| Formula | Space group | Method | Result |
|---|---|---|---|
| Sc2Ba3TeO9 | No. 186 | r²SCAN | mh* (ab plane) 2.0 m0; effective mass of holes in the c direction 4.3 m0 |
| Ca3H5Cl | No. 63 | r²SCAN | effective mass of holes in the c direction 0.45 m0; hole effective mass along [100] 0.48 m0; hole effective mass along b 36 m0 |
| YCrWO6 | Pna21 | r2SCAN+U | effective mass of holes in the c direction 6.5 m0; hole effective mass along [100] 10 m0; hole effective mass along b 34 m0 |
| Sr3In2P4O16 | No. 14 | r²SCAN | hole effective mass mh* at 10° from [100] 12 m0; hole effective mass along b 13 m0; hole effective mass at 10° from the normal to the ab plane 24 m0 |